Within r²SCAN+rVV10, a surface Cu atom (bonded to 9 Cu, and to Ga of the adsorbate; 0.1 Å below the adsorbate-free surface's top heavy atom) beside intact adsorbed GaF3 on bare Cu(111) (coverage 1.14 per nm²) is found to have a minimum bond distance r_min(Cu–Cu) of 2.44 angstrom, a max. Cu-Cu bond distance of 2.60 angstrom and a substrate–adsorbate bond distance d(Cu–Ga) of 2.35 angstrom.